First-principles data

[BEEF-vdW] Mg3GaAlN4 (#9), neutral point defect Al_{Mg} (site 3 of 3), relative to the pure elements, supercell of 36 atoms (remark: doubtful: it includes the strain energy of another functional's geometry): formation energy = 1.9 eV
[SG4] YPd2Sn (P63/mmc), neutral Pd interstitial, 32-atom cell, from the pure elements (remark: doubtful: it includes the strain energy of another functional's geometry): formation energy = -0.4 eV